DFT results

According to DFT-r2SCAN, cobalt mononitride in F-43m has a density of states within about 0.4 eV of the Fermi level of 0.715 states/eV per atom.
According to DFT-HSE06, substitutional Si on the Ga site (Si(Ga)) in Co3GaC in Pm-3m (1 in 7) has a density of states within about 0.4 eV of the Fermi level of 0.315 states/eV per atom.